TiHfO4(100) [I-4m2] (d_slab = 5.8 Å) was studied in PBE+U (remark: doubtful: the cells may differ in a second way, such as a distortion that only some of them made, so their differences needn't come from the stated change), where its calculated smallest direct gap equals 3.039 eV.